Computed values

crystal & space group & case & method & remark & result \\
\hline
Sr$_{2}$ScBiO$_{6}$ & #148 & - & MACE-MPA-0+D3(BJ) (machine-learned potential) & - & volume 14.1 Å³/atom \\
monoclinic wolframite-type CuWO$_{4}$ & - & (010)-plane biaxial strain: +1% & DFT-HSE06 & not the ground state; doubtful: two programs disagree under PBEsol & mean in-plane stress, positive in tension 2.008 GPa \\
SrPtO$_{3}$ & #186 & - & DFT-HSE06 & - & computed smallest direct gap 3.901 eV \\
Cs$_{2}$TiSe$_{3}$ & #63 & (010) plane strained biaxially by +2%, remaining dimensions unchanged & DFT-r2SCAN & - & energy relative to the unstrained cell 4.481 meV/atom; mean in-plane stress, positive in tension 0.967 GPa \\
BaBeSbH & #156 & - & TASK & - & hole mass (harmonic mean over directions) 0.405 m_e \\
ordered HfTeSe$_{2.5}$S$_{1.5}$ & #1 & - & rVV10 & - & volume 26.2 Å³/atom \\
ordered Mg$_{0.5}$Hg$_{0.5}$S & #8 & - & DFT-r2SCAN & - & volume 22.2 Å³/atom \\
Zn$_{2}$Cd$_{3}$In$_{2}$S$_{8}$ & #22 & - & PBEsol+D3 & doubtful: it includes the strain energy of another functional's geometry & energy of mixing from Zn5In2S8 and Cd5In2S8 in the I-4m2 structure 8.911 meV/atom \\
AlBNP & #25 & - & DFT-HSE06 & - & density of states within about 0.2 eV of the Fermi level 0.142 states/eV per atom \\
TaNi$_{2}$ & #227 & - & DFT-r2SCAN & - & density 13.10 g/cm³; mean distance to the nearest neighbour 2.510 Å; lattice constant a 6.714 Å; mean distance from Ni to its 6 nearest neighbours 2.374 Å \\
Ca2HgSi & Fm-3m & - & MACE-MPA-0 (machine-learned potential) & without LO-TO splitting & top optical phonon 179 cm-1 \\
Au$_{3}$InAl$_{2}$ & #123 & - & DFT-PBEsol & - & density of states within about 0.2 eV of the Fermi level 0.387 states/eV per atom; Drude plasma energy (mean over directions) 8.283 eV; Drude plasma energy (in the basal plane) 8.026 eV; Drude plasma energy (along c) 8.775 eV; resistivity times mean free path, ρλ (mean over directions) 8.318 10⁻¹⁶ Ω m²; resistivity times mean free path, ρλ (in the basal plane) 8.804 10⁻¹⁶ Ω m² \\